Simulation summary

formula & space group & method & remark & formation enthalpy [eV/atom] \\
\hline
Bi3SbSe8 & P1 & rev-vdW-DF2 & - & -0.2 \\
ordered CsPbI0.75Cl2.25 & Pm & PET-MAD-S 1.6 (machine-learned potential) & - & -1.7 \\
MgTi2Ir2 & P4/mbm & BEEF-vdW & doubtful: it includes the strain energy of another functional's geometry & -0.6 \\
TaMo3Ge4Si4 & Pm & optB88-vdW & doubtful: it includes the strain energy of another functional's geometry & -0.2 \\
Hf2ZrNi4Ge2Si2 & Imm2 & PET-OMat-S (machine-learned potential) & - & -0.8 \\
Ca2RuGa3 & P63/mmc & PBEsol & - & -0.5 \\
Ta3TiRu4Ni4Pt4 & Immm & vdW-DF2 & doubtful: it includes the strain energy of another functional's geometry & -0.4 \\
Hf3N4 & R-3m & optB88-vdW & doubtful: it includes the strain energy of another functional's geometry & -2.0 \\